Calculated properties

Formula; Case; Theory; Remark; r(Ni–O) of the reacting bond in the first reactant [Å]; Mayer bond order of the reacting Ni-O bond in the first reactant; Hirshfeld stockholder charge of the first reactant's nickel atom [e]
gas-phase ligand exchange Ni(acac)2 + AlH(CH3)2 → NiH(acac) + Al(acac)(CH3)2; acac: acetylacetonate; ωB97X-D3(BJ); a ground state's spin is unsure; 1.93; 1.03; 0.42